{"compound": "orthorhombic SnSb2", "space_group": "Cmmm", "method": "r2SCAN+rVV10", "shear modulus [GPa]": 30, "Young's modulus [GPa]": 77}
{"compound": "wurtzite-derived Mg2SbN3", "method": "r2SCAN", "shear modulus [GPa]": 65, "Young's modulus [GPa]": 165}
{"compound": "tetragonal HgZnSiSe4", "space_group": "I-4", "method": "r2SCAN+rVV10", "shear modulus [GPa]": 19, "Young's modulus [GPa]": 48}
{"compound": "trigonal ScTiTe2", "space_group": "P-3m1", "method": "r2SCAN", "shear modulus [GPa]": 35, "Young's modulus [GPa]": 88}